## ScRhIn2 (space group Cmcm)
r2SCAN results
states at the Fermi level: 0.49 per eV per atom

## MgFe4B4 (space group No. 86)
r2SCAN results
states at the Fermi level: 0.19 per eV per atom

## YTi2O5 (space group No. 59)
r2SCAN+U results
states at the Fermi level: 0.26 per eV per atom

## Zr4FeRu3 (space group No. 123)
r2SCAN results
states at the Fermi level: 0.33 per eV per atom